Computed values

At the r2SCAN level, RaZnOS [Cmcm, No. 63] shows a m$_{e}$*[100] of 0.17 m₀, an electron effective mass along the b axis of 0.25 m₀ and a conduction-band effective mass along c of 0.38 m₀.